DFT results

We ran r2SCAN+D3(BJ) on a substitutional Mn impurity at the Sb site (5-fold site) in stibnite antimony trisulfide (1 in 16) and found that its lattice parameter along the a axis is 11.51 Å, its b lattice parameter is 3.801 Å, its cell parameter along the c axis is 11.18 Å, its average distance from the dopant site to its 5 nearest neighbors is 2.410 Å and its change in cell volume per atom is -0.541 %.
When a 2D sheet of In2TeS is calculated with r2SCAN, the lattice parameter along the a axis is 4.126 Å and the thickness t measured between outermost atomic centres is 5.295 Å.
We ran PBEsol on a substitutional Nb impurity at the U site in barium uranium cobalt oxide Ba2UCoO6 (space group Fm-3m) (1 in 4) and found that its lattice parameter along the a axis is 8.212 Å, its average distance from the dopant site to its 6 nearest neighbors is 2.003 Å and its change in cell volume per atom is -2.055 %.
When a substitutional Se impurity at the Te site (next to 3 Cr and 1 Mn) in chromium manganese telluride Cr3Mn3Te8 (space group R-3m) (1 in 16) is calculated with r2SCAN, the lattice parameter along the a axis is 8.134 Å, the cell parameter along the c axis is 19.96 Å, the average distance from the dopant site to its 4 nearest neighbors is 2.613 Å and the change in cell volume per atom is -1.503 %.
We ran r2SCAN on a substitutional Ga impurity at the Ge site in scandium rhodium germanide Sc4Rh7Ge6 (space group Im-3m) (1 in 12) and found that its lattice parameter along the a axis is 8.124 Å, its average distance from the dopant site to its 5 nearest neighbors is 2.564 Å and its change in cell volume per atom is 0.050 %.
When Hg2Zn4S3Se3 (space group P3m1) is calculated with r2SCAN, the lattice parameter along the a axis is 4.024 Å and the cell parameter along the c axis is 19.86 Å.
When CdI2-type silicon disulfide (space group P-3m1) is calculated with r2SCAN+D3(BJ), the lattice parameter along the a axis is 3.275 Å and the cell parameter along the c axis is 5.848 Å.
We ran HSE06 on a substitutional Nb impurity at the Si site in α-cristobalite silica (6.25% Nb) and found that its lattice parameter along the a axis is 5.148 Å, its cell parameter along the c axis is 7.085 Å, its average distance from the dopant site to its 4 nearest neighbors is 1.910 Å and its change in cell volume per atom is 3.472 %.
We ran r2SCAN on the Fe-Pd-Bi compound Fe2Pd9Bi (space group P4/mmm) and found that its lattice parameter along the a axis is 3.953 Å and its cell parameter along the c axis is 11.79 Å.
When Sc8C2O (space group C2/m) is calculated with r2SCAN, the lattice parameter along the a axis is 11.22 Å, the b lattice parameter is 6.669 Å and the cell parameter along the c axis is 5.587 Å.
When the lanthanum nickel zinc oxide La2NiZnO6 (space group C2/m) is calculated with r2SCAN, the lattice parameter along the a axis is 9.420 Å, the b lattice parameter is 5.425 Å and the cell parameter along the c axis is 5.523 Å.
We ran PBEsol on a substitutional La impurity at the Nd site in NdBi2O4I (space group P4/mmm) (1 in 4) and found that its lattice parameter along the a axis is 3.956 Å, its cell parameter along the c axis is 9.527 Å, its average distance from the dopant site to its 8 nearest neighbors is 2.481 Å and its change in cell volume per atom is 0.689 %.